Calculated properties

| Formula | System | Method | net atomic charge of molybdenum in the Hirshfeld scheme [e] | Hirshfeld fragment charge of each methoxido ligand [e] | Spin population (Hirshfeld) of the molybdenum atom | Spin population on each methoxido ligand from Hirshfeld analysis |
|---|---|---|---|---|---|---|
| gaseous Mo(OMe)3⁻ | triplet, anion of: trimethoxomolybdenum | ωB97X-D3(BJ) | 0.23 | -0.41 | 1.79 | 0.07 |